Simulation summary

crystal  space group  case  functional  remark  result
magnesia (MgO)  Fm-3m, no. 225  Pb_Mg defect, defects of charge +2 at 1 × 10²⁰ cm⁻³, no scattering by free electrons or holes  PBEsol (partly with r²SCAN force constants) + T-matrix and Boltzmann transport  the same calculation in r2SCAN missed its lab check on dopants that give free carriers  lattice thermal conductivity at 300 K (with only the defect's mass change) 41.7 W/(m K)
3C-silicon carbide  -  Li_C defect, charge state +1, 2 unpaired electrons, off-site Li resembling a vacancy-interstitial pair, free-carrier scattering neglected  HSE06 (partly with r²SCAN force constants) + T-matrix and Boltzmann transport  the same calculation in r2SCAN missed its lab check on dopants that give free carriers; the defect's scattering is probably a little low; leaves out scattering by the defect's spin or reorientation; may not be converged in the phonon mesh; from a small supercell, whose images affect the defect strongly; rough, as a distortion around the defect is nearly unstable  lattice thermal conductivity at 300 K (1e17 defects/cm³) 523 W/(m K); lattice thermal conductivity at 300 K (1e18 defects/cm³) 456 W/(m K); lattice thermal conductivity at 300 K (1e19 defects/cm³) 283 W/(m K); lattice thermal conductivity at 300 K (1e20 defects/cm³) 89.7 W/(m K)